LAK + Boltzmann transport gives O/Ir(111) (fcc) with one O adatom per cell (surface cell area 102 Å²) (remark: the same calculation in r2SCAN missed its lab check) a degree of diffuse electron scattering, 1 - p (0 when purely specular) of 0.700, a dρ/d(1/t) per surface in the thick-film limit of 4.14 μΩ cm nm, a diffuse scattering cross-section per defect, σ$_{diff}$ of 22.7 Å² and an added resistivity × thickness versus the clean surface, scaled to one defect per nm² of 1.34 μΩ cm nm.
RPBE gives Mo Σ5 (001) twist GB (bcc) with O (solute coverage of one atom per 0.99 nm²) (remark: the same calculation in r2SCAN missed its lab check) a min E$_{seg}$ vs. interstitial solute in bulk Mo (E$_{seg}$ < 0: segregation favored) of -2.39 eV.
r2SCAN gives $\mathrm{Cu_{i}}$ in monoclinic hafnium oxide [No. 14] (ground-state configuration in each charge state) (remark: the supercell may bias an open shell's anisotropy; not checked against measurements) a strain derivative of the defect formation energy, dE_f/dε, for biaxial tension in the (001) plane, q = +2, E$_{F}$ at the VBM of -115 meV/% and a strain sensitivity of the charged-state formation energy at the VBM, q = +2, uniaxial tensile stress along [100], signed per unit tensile strain of -32 meV/%.
r2SCAN ΔSCF gives an In atom (with a share of the trapped electrons; neighbours O at 2.09, 2.20 and 2.27 Å; nearest metal In at 3.09 Å; 1.62 Å from the defect) at an O vacancy (charge 0; the missing O was bonded to 4 In; nearest metals In at 1.6 Å, In at 2.1 Å, In at 2.1 Å and In at 2.7 Å) in glassy In$_{2}$O$_{3}$ (remark: not checked against measurements; a learned potential made the glass; it may ionize in a larger cell) an In 3d BE shift vs. mean In BE of the defect-free film of -0.34 eV.
transition-state theory on optB88-vdW//r2SCAN+rVV10 gives the reaction Ru(tmm)(CO)3 → Ru(CO)3* + tmm* (Ru(tmm)(CO)3 = tricarbonyl(trimethylenemethane)ruthenium) at a full inhibitor layer of benzenethiol (bound by PhSH → C6H5S* + ½ H2; 5.4 per nm²), less one molecule per cell, on clean (111) facet of Cu (in-plane cell area 1.48 nm², pressure of the gas 10 Pa) (remark: not checked against measurements; a lower path may exist; from a constrained structure, not a true saddle; includes a rearrangement of the surface; the final products' energy is unknown; the inhibitors move aside, over an unknown barrier; the top may be a constrained point on the way into the layer; with estimated vibrations) a log10 of the net turnover frequency in s⁻¹ at 150 °C, neglecting competing reactions of -47.3, a log10 of the net turnover frequency in s⁻¹ at 250 °C, neglecting competing reactions of -38.4 and a log10 of the net turnover frequency in s⁻¹ at 350 °C, neglecting competing reactions of -32.3.
r2SCAN predicts that substitutional Ti on the Ta site in amorphous Cu$_{50}$Ta$_{50}$ (averaged over sites) (remark: a learned potential made the glass) has an atoms-in-molecules (AIM) charge on Ti of 1.18 e, a volume enclosed by the zero-flux surfaces around Ti of 10.9 Å3, a μ(Ti) of 0.1 μ_B and a minimum interatomic distance to Ti of 2.50 Å.
HSE06 gives a vacancy of O in Si2N2O [Cmc21] (net spin 1 μB at charge -1 and 0 μB at charge -2) a double acceptor level (-1/-2) above E$_{v}$ of 6.23 eV and a double acceptor level (-1/-2) below E$_{c}$ of 0.36 eV.
scalar-relativistic r2SCAN predicts that the isolated neutral He–Li diatomic system (lowest-lying state found, unrestricted orbitals) has a ⟨S²⟩ at 0.05 Å of 0.76, a ⟨S²⟩ at 0.07 Å of 0.76, a ⟨S²⟩ at 0.1 Å of 0.76, a ⟨S²⟩ at 0.125 Å of 0.76, a ⟨S²⟩ at 0.15 Å of 0.76 and a ⟨S²⟩ at 0.2 Å of 0.76.
ωB97X-D3(BJ) gives the vapor-phase oxidative addition (OA) step MoCl$_{4}$ + NH$_{3}$ → MoH(NH$_{2}$)Cl$_{4}$ (remark: a species has a lower, rearranged form) a r(N···H) in the product (cleaved bond) of 3.12 Å, a Mayer bond index for the cleaved N-H bond in the product of 0.00, a distance between the newly bonded Mo and N atoms in the product of 1.86 Å, a Mayer bond index for the Mo-N bond formed in the product of 1.47, a distance between the newly bonded Mo and H atoms in the product of 1.64 Å and a Mayer bond index for the Mo-H bond formed in the product of 0.76.
rev-vdW-DF2 predicts that the decomposition of CNH$_{2}$* into CNH* and H* over Ni/Si-terminated NiSi(010) (lattice constants ordered b < a < c) (remark: not checked against measurements) has a reaction energy for separately adsorbed reactants and products of 0.15 eV.
PBE0-D3(BJ)/SMD//B3LYP-D4 with no outer waters gives the aqueous conversion of [Ti(C5H7O2)(OH)(H2O)3]²⁺ (octahedral, singlet, ligand bound by 2 carbonyl O) to [Ti(C5H7O2)(OH)(H2O)4]²⁺ (pentagonal bipyramidal, singlet, ligand bound by 2 carbonyl O) (balanced by liquid water; ligand, in any protonation state: acetylacetonate) (remark: not checked against measurements) a standard free energy change ΔG° at 25 °C of 31.4 kJ/mol.
r2SCAN+rVV10 + harmonic transition-state theory on rescaled r2SCAN geometries and vibrations gives $\mathrm{F_{i}}$ migration in trimolybdenum silicide [No. 223] (remark: not checked against measurements; most of the impurity would be trapped at vacancies, so a measured diffusivity would be lower) a log10 of the diffusion coefficient in m²/s at 100 °C of -12.0, a log10 of the diffusion coefficient in m²/s at 400 °C of -9.7, a log10 of the diffusion coefficient in m²/s at 800 °C of -8.7, an Arrhenius activation energy E$_{a}$ of diffusion at 400 °C of 0.37 eV and a common logarithm of the diffusion frequency factor D₀ in m²/s at 400 °C of -7.0.
LAK on r2SCAN geometries gives an O atom (bonded to 3 Ga; 3.08 Å from the defect) at an O vacancy (charge 0; the missing O was bonded to 1 In, 1 Ga and 1 Zn; nearest metals Zn at 1.7 Å, In at 2.0 Å, Ga at 2.6 Å, Zn at 3.2 Å and Ga at 3.6 Å) in amorphous mixed oxide of indium, gallium and zinc in the atomic proportions 1:3:2 (remark: such values missed their lab check; a learned potential made the glass) a NQCC C_Q for ¹⁷O of 5.16 MHz.
r2SCAN predicts that an O atom (bonded to 1 In, 1 Ga and 1 Zn; 3.29 Å from the defect) at interstitial H (charge +1; as a hydroxyl; nearest metals Ga at 2.5 Å, Ga at 2.6 Å, Ga at 2.7 Å, In at 2.8 Å and Zn at 2.8 Å) in amorphous InGaZnO$_{4}$ cooled from the melt at 270 K/ps (remark: not checked against measurements; a learned potential made the glass; without the cell's charged background, about 0.2 eV higher per unit of positive charge; with the core hole its sign may differ) has an initial-state O 1s binding energy relative to the average for oxygen in the defect-free film of -0.16 eV and an initial-state oxygen 1s core-electron binding energy minus that of the same atom without the defect of 0.04 eV.
ωB97X-D3(BJ) predicts that gaseous Ni(CO)4 (name: tetracarbonylnickel) has a Ni–C distance (center to ligand) of 1.836 Å, a narrowest C–Ni–C angle of 109 ° and a maximum bond angle θ(C-Ni-C) of 110 °.
r2SCAN-D4//rev-vdW-DF2 predicts that the sublimation 1/2 Zn2(C8H18NO)2(Et)2(s) → ZnC10H23NO(g) (C8H18NO has SMILES CC(CN(C)C)C(C)(C)[O-]) (molecular crystal, sp. gr. P21/c, Z(primitive) = 2) (remark: the same calculation in rev-vdW-DF2 missed its lab check on differences between like compounds) has a static sublimation energy without vibrational contributions of 153.1 kJ/mol and a ΔH$_{subl}$ at T = 298 K of 149.2 kJ/mol.